Simulation summary

[r²SCAN] Sr2NiAuP2 (P-6m2, hexagonal): mean atoms-in-molecules (AIM) charge on Sr = 1.43 e, mean atoms-in-molecules (AIM) charge on Ni = -0.25 e, mean atoms-in-molecules (AIM) charge on Au = -0.64 e, mean atoms-in-molecules (AIM) charge on P = -0.98 e
[r²SCAN] In3(BF4)2 (R-3m, rhombohedral): mean atoms-in-molecules (AIM) charge on In = 0.66 e, mean atoms-in-molecules (AIM) charge on B = 2.52 e, mean atoms-in-molecules (AIM) charge on F = -0.88 e
[r2SCAN+rVV10] Rb2Ce2Se5 (Cmce, orthorhombic): mean atoms-in-molecules (AIM) charge on Rb = 0.80 e, mean atoms-in-molecules (AIM) charge on Ce = 1.83 e, mean atoms-in-molecules (AIM) charge on Se = -1.05 e
[r²SCAN] YZrRu2 (Fm-3m, cubic): mean atoms-in-molecules (AIM) charge on Y = 1.52 e, mean atoms-in-molecules (AIM) charge on Zr = 1.50 e, mean atoms-in-molecules (AIM) charge on Ru = -1.51 e
[r²SCAN] SrYAu2 (P4/mmm): mean atoms-in-molecules (AIM) charge on Sr = 1.34 e, mean atoms-in-molecules (AIM) charge on Y = 1.75 e, mean atoms-in-molecules (AIM) charge on Au = -1.54 e
[r²SCAN] HfZrPd2Cu2In2 (P-4m2): mean atoms-in-molecules (AIM) charge on Hf = 1.63 e, mean atoms-in-molecules (AIM) charge on Zr = 1.58 e, mean atoms-in-molecules (AIM) charge on Pd = -1.20 e, mean atoms-in-molecules (AIM) charge on Cu = -0.53 e, mean atoms-in-molecules (AIM) charge on In = 0.12 e
[r²SCAN] Ag2TiGeO5 (Cmc21, orthorhombic): mean atoms-in-molecules (AIM) charge on Ag = 0.65 e, mean atoms-in-molecules (AIM) charge on Ti = 2.30 e, mean atoms-in-molecules (AIM) charge on Ge = 2.48 e, mean atoms-in-molecules (AIM) charge on O = -1.22 e
[r²SCAN] CuAuBe4 (F-43m, cubic): mean atoms-in-molecules (AIM) charge on Cu = -0.16 e, mean atoms-in-molecules (AIM) charge on Au = -2.25 e, mean atoms-in-molecules (AIM) charge on Be = 1.45 e
[r2SCAN+rVV10] UOAt (P4/nmm): mean atoms-in-molecules (AIM) charge on U = 2.01 e, mean atoms-in-molecules (AIM) charge on O = -1.37 e, mean atoms-in-molecules (AIM) charge on At = -0.65 e
[r²SCAN] ZnP (Pbca, orthorhombic): mean atoms-in-molecules (AIM) charge on Zn = 0.64 e, mean atoms-in-molecules (AIM) charge on P = -0.64 e
[r²SCAN] Ba3Zn4Sn2 (C2/m, monoclinic): mean atoms-in-molecules (AIM) charge on Ba = 1.25 e, mean atoms-in-molecules (AIM) charge on Zn = -0.39 e, mean atoms-in-molecules (AIM) charge on Sn = -1.10 e
[r²SCAN] Cr3Co5 (Cmmm, orthorhombic): mean atoms-in-molecules (AIM) charge on Cr = 0.53 e, mean atoms-in-molecules (AIM) charge on Co = -0.32 e
[r²SCAN] Ti3Nb3Pt2 (R32, rhombohedral): mean atoms-in-molecules (AIM) charge on Ti = 1.17 e, mean atoms-in-molecules (AIM) charge on Nb = 0.45 e, mean atoms-in-molecules (AIM) charge on Pt = -2.43 e
[r²SCAN] GaZr4N3 (P63/mmc, hexagonal): mean atoms-in-molecules (AIM) charge on Ga = -1.11 e, mean atoms-in-molecules (AIM) charge on Zr = 1.75 e, mean atoms-in-molecules (AIM) charge on N = -1.96 e
[r²SCAN] Ca2Zn6Ga (P-3m1): mean atoms-in-molecules (AIM) charge on Ca = 1.34 e, mean atoms-in-molecules (AIM) charge on Zn = -0.33 e, mean atoms-in-molecules (AIM) charge on Ga = -0.71 e
[r²SCAN] Sc2HfPd3 (Cmmm, orthorhombic): mean atoms-in-molecules (AIM) charge on Sc = 1.60 e, mean atoms-in-molecules (AIM) charge on Hf = 1.67 e, mean atoms-in-molecules (AIM) charge on Pd = -1.62 e
[r²SCAN] Sc2MgHf2 (P-3m1): mean atoms-in-molecules (AIM) charge on Sc = 0.86 e, mean atoms-in-molecules (AIM) charge on Mg = -0.55 e, mean atoms-in-molecules (AIM) charge on Hf = -0.53 e
[r²SCAN] BaPd2In9 (P6/mmm, hexagonal): mean atoms-in-molecules (AIM) charge on Ba = 1.28 e, mean atoms-in-molecules (AIM) charge on Pd = -0.87 e, mean atoms-in-molecules (AIM) charge on In = 0.05 e
[r2SCAN+rVV10] Na3Y2ScTe6 (C2/m, monoclinic): mean atoms-in-molecules (AIM) charge on Na = 0.85 e, mean atoms-in-molecules (AIM) charge on Y = 1.87 e, mean atoms-in-molecules (AIM) charge on Sc = 1.73 e, mean atoms-in-molecules (AIM) charge on Te = -1.34 e
[r²SCAN] Sc4FeBi (C2/c, monoclinic): mean atoms-in-molecules (AIM) charge on Sc = 1.16 e, mean atoms-in-molecules (AIM) charge on Fe = -2.57 e, mean atoms-in-molecules (AIM) charge on Bi = -2.09 e
[r²SCAN] Pd4Cu3Au (Pmma, orthorhombic): mean atoms-in-molecules (AIM) charge on Pd = -0.15 e, mean atoms-in-molecules (AIM) charge on Cu = 0.28 e, mean atoms-in-molecules (AIM) charge on Au = -0.24 e
[r²SCAN] Co2As (Amm2, orthorhombic): mean atoms-in-molecules (AIM) charge on Co = 0.22 e, mean atoms-in-molecules (AIM) charge on As = -0.45 e
[r²SCAN] CuAg5 (P4/mmm): mean atoms-in-molecules (AIM) charge on Cu = 0.12 e, mean atoms-in-molecules (AIM) charge on Ag = -0.02 e
[r²SCAN] BaGaF5 (P212121, orthorhombic): mean atoms-in-molecules (AIM) charge on Ba = 1.77 e, mean atoms-in-molecules (AIM) charge on Ga = 2.19 e, mean atoms-in-molecules (AIM) charge on F = -0.79 e
[r²SCAN] Mo5B2P (I4/mcm, tetragonal): mean atoms-in-molecules (AIM) charge on Mo = 0.62 e, mean atoms-in-molecules (AIM) charge on B = -0.94 e, mean atoms-in-molecules (AIM) charge on P = -1.25 e
[r²SCAN] Rb2NaTlF6 (Fm-3m, cubic): mean atoms-in-molecules (AIM) charge on Rb = 0.91 e, mean atoms-in-molecules (AIM) charge on Na = 0.90 e, mean atoms-in-molecules (AIM) charge on Tl = 1.90 e, mean atoms-in-molecules (AIM) charge on F = -0.77 e
[r2SCAN+rVV10] Cs2RbPtO2 (Pnnm, orthorhombic): mean atoms-in-molecules (AIM) charge on Cs = 0.76 e, mean atoms-in-molecules (AIM) charge on Rb = 0.82 e, mean atoms-in-molecules (AIM) charge on Pt = 0.00 e, mean atoms-in-molecules (AIM) charge on O = -1.17 e
[r²SCAN] Pd2Au5Ga (Pbam, orthorhombic): mean atoms-in-molecules (AIM) charge on Pd = -0.06 e, mean atoms-in-molecules (AIM) charge on Au = -0.13 e, mean atoms-in-molecules (AIM) charge on Ga = 0.76 e
[r2SCAN+rVV10] Tl2Ge2S5 (C2/c): mean atoms-in-molecules (AIM) charge on Tl = 0.65 e, mean atoms-in-molecules (AIM) charge on Ge = 1.41 e, mean atoms-in-molecules (AIM) charge on S = -0.83 e
[r²SCAN] AgCrZrS4 (Imma, orthorhombic): mean atoms-in-molecules (AIM) charge on Ag = 0.49 e, mean atoms-in-molecules (AIM) charge on Cr = 1.42 e, mean atoms-in-molecules (AIM) charge on Zr = 2.22 e, mean atoms-in-molecules (AIM) charge on S = -1.03 e
[r2SCAN+rVV10] CsCuZrSe3 (Cmcm, orthorhombic): mean atoms-in-molecules (AIM) charge on Cs = 0.80 e, mean atoms-in-molecules (AIM) charge on Cu = 0.34 e, mean atoms-in-molecules (AIM) charge on Zr = 2.03 e, mean atoms-in-molecules (AIM) charge on Se = -1.06 e
[r²SCAN] CaAg3Zn2 (Cmcm, orthorhombic): mean atoms-in-molecules (AIM) charge on Ca = 1.44 e, mean atoms-in-molecules (AIM) charge on Ag = -0.49 e, mean atoms-in-molecules (AIM) charge on Zn = 0.02 e